compound & symmetry & system & theory & remark & result \\
\hline
CsRbPb2Bi2 & Imm2 & (010) surface, 14.0 Å film & DFT (PBEsol) & - & calculated band gap 0.3 eV \\
AlBInSb3 & Imm2, orthorhombic & (010) surface plane, 4.2 Å thick & DFT (PBEsol) & - & ionization potential (IP) 4.4 eV \\
Al9Co2Sr & P6/mmm, hexagonal & Au substituting for Co (Au_Co), 1 of 4 replaced & DFT (r2SCAN) & - & energy of substitution 1.7 eV \\
Fe8Pt & I4/mmm & (100) surface, 4.3 Å film & HISS & - & magnetization M 2.8 μB/atom \\
BaMn3O6 & C2/m, monoclinic & - & hybrid DFT (HSE06) & not the ground state & density of electronic states g(E) within roughly 0.4 eV on either side of the Fermi level 0.107 states/eV per atom; spin polarisation in the vicinity of the Fermi level 100 %; max. atomic spin moment ms 3.484 μB \\
γ-H4IN & - & isolated sheet, layer number N = 1 & HSE06+D3 & doubtful: two programs disagree under rVV10 & geometric thickness (center to center of the outermost atoms) 3.362 Å; lattice parameter a 6.286 Å \\
GaAl3Sb4 & P3m1 & Ge substituting for Ga, 1 in 4 & PET-OMAD-S (machine-learned potential) & - & energy of substitution 0.6 eV \\
AsAuHLa & P3m1, trigonal & (11-20) surface plane, 6.5 Å thick & sX-LDA & - & calculated band gap 0.6 eV \\
iron monoboride (FeB) & Cmcm, orthorhombic & (100) surface plane, 4.2 Å thick & PBEsol+DMFT & - & largest lasting magnetic moment of any d shell in the paramagnetic regime 1.518 μB; max. instantaneous d moment 2.186 μB; quasiparticle mass enhancement factor m*/mb 2.919 \\
beta-vanadia & - & Ir substituting for vanadium (Ir_V) (4-fold site), 1 of 8 replaced & vdW-DF2 & - & net spin magnetisation per cell 2 μB; max. atomic spin moment ms 0.889 μB \\
Al4AsSb3 & P3m1 & neutral Al-on-As antisite, 72-atom cell & hybrid DFT (HSE06) & - & calculated widest DOS gap near the Fermi level EF 0.313 eV; net spin magnetisation per cell 2 μB; max. atomic spin moment ms 0.123 μB \\
manganese aluminum (MnAl) & Pm-3m, cubic & Fe substituting for Mn (Fe_Mn), 1 of 16 replaced & DFT (r2SCAN) & - & density of electronic states g(E) within roughly 0.4 eV on either side of the Fermi level 0.549 states/eV per atom; spin polarisation in the vicinity of the Fermi level -39.16 %; net spin magnetisation per cell 50.19 μB; max. atomic spin moment ms 3.401 μB \\
orthorhombic barium orthosilicate & - & - & evGW0@r2SCAN & - & calculated widest DOS gap near the Fermi level EF 7.101 eV; calculated HOMO-LUMO gap 7.101 eV \\
Ce3S8Sn & Pm-3m, cubic & - & DFT (r2SCAN) & - & calculated density 4.723 g/cm^3; nearest-neighbor distance averaged over all atoms 2.832 Å; lattice parameter a 6.540 Å; average nearest-neighbor distance around Ce (CN = 8) 2.831 Å; average nearest-neighbor distance around Sn (CN = 8) 2.833 Å \\
MgOSc2Y & P4/mmm, tetragonal & neutral native Sc interstitial (Sc_i), 30 atoms per supercell, pure elements as reference & DFT (PBEsol) & - & ΔEf 3.7 eV \\
B2GaMg2Rh5 & P4/mbm, tetragonal & Cl substituting for B (Cl_B), 1 of 8 replaced & DFT (PBEsol) & - & energy of substitution 4.0 eV \\
dittmarite-type H2KNiO5P & - & (100) surface plane, 11.0 Å thick & DFT (r2SCAN) & - & magnetization M 0.2 μB/atom \\
Mn2Ti & Fd-3m, cubic & neutral He in an interstitial position (He_i), Mn-rich limit, 24-atom supercell & PET-OMat-S (machine-learned potential) & - & ΔEf 41.8 eV \\
In4Pd3Pt & R-3m, rhombohedral & neutral Pd antisite on the In site (Pd_In) (next to 7 Pd and 1 Pt), 32-atom simulation cell & DFT (r2SCAN) & - & density of electronic states g(E) within roughly 0.4 eV on either side of the Fermi level 0.339 states/eV per atom \\
tetragonal zircon bismuth orthovanadate & I4_1/amd, tetragonal & (100) surface plane, 7.3 Å thick & HISS+SOC & - & calculated lowest direct bandgap 4.662 eV \\
tricalcium aluminate (Ca3Al2O6) & I4/mmm, tetragonal & - & hybrid DFT (HSE06) & - & calculated band gap 4.2 eV \\
CoAg2Cu & P3m1 & Cd substituting for Cu (next to 3 Ag, 3 Co and 6 Cu), 8.33% Cd & DFT (PBEsol) & - & max. atomic spin moment ms 1.795 μB \\
Pb4S2Se3Sn & R-3m, rhombohedral & - & SevenNet-0 (machine-learned potential) & - & elastic tensor component C44 33.21 GPa; Poisson's ratio νH in the Hill approximation 0.308; speed of sound (longitudinal, polycrystalline) 3.155 km/s; polycrystalline transverse sound velocity 1.662 km/s; Debye temperature from elastic constants 181.3 K \\
GaAl2Sb3 & Cc & (010) surface, 6.5 Å film & DFT (PBEsol) & doubtful & work function φ 4.9 eV \\
La2Ag2O5 & C2/m & - & DFT (r2SCAN) & - & average volume per atom 15 Å³/atom \\
Bi2Se2Te & - & isolated sheet & DFT (PBEsol) & doubtful & ionization potential (IP) 5.5 eV \\
MgRhZr2 & P4mm, tetragonal & - & hybrid DFT (HSE06) & - & density of electronic states g(E) within roughly 0.2 eV on either side of the Fermi level 0.351 states/eV per atom; average electron speed at the Fermi level 5.252 10⁵ m/s \\
Cu4GdYb & I-4m2, tetragonal & - & DFT (PBEsol) & 4f moments left out & magnetization M 1.2 μB/atom \\
A15 SbV3 & - & Sn substituting for Sb (Sn_Sb), 1 of 8 replaced & optB88-vdW & - & density of electronic states g(E) within roughly 0.4 eV on either side of the Fermi level 0.997 states/eV per atom \\
OZnZr3 & Cmcm, orthorhombic & (110) surface plane, 6.5 Å thick & hybrid DFT (HSE06) & - & density of electronic states g(E) within roughly 0.2 eV on either side of the Fermi level 0.799 states/eV per atom \\
As2GaIn5Sb4 & P1, triclinic & neutral Ga antisite on the Sb site (Ga_Sb) (site 4 of 4), 36 atoms per supercell, pure elements as reference & DFT (LDA) & - & ΔEf 1.1 eV \\
AuPSr & I-4m2, tetragonal & (100) surface plane, 8.6 Å thick & DFT (PBEsol) & - & specific surface energy 1.0 J/m2 \\